DFT results

## Zr2ZnIn, slab model of the (100) surface, t_film ≈ 11 Å, surface ∥ parent {110}_tet
optPBE-vdW results
mean density of states in a window of roughly ±0.2 eV centred on E_F: 1.015 states/eV per atom

## ordered Mg0.8Zn0.2Ag(110) (P4/mmm), 6.9-Å-thick slab
PBEsol results
mean density of states in a window of roughly ±0.2 eV centred on E_F: 0.332 states/eV per atom

## BaCuBiAs (P4/nmm), (100) surface, 6.5 Å film
r²SCAN results
remark: doubtful
mean density of states in a window of roughly ±0.2 eV centred on E_F: 0.723 states/eV per atom

## Zr2ZnN (Cmcm)
HISS results
mean density of states in a window of roughly ±0.2 eV centred on E_F: 0.328 states/eV per atom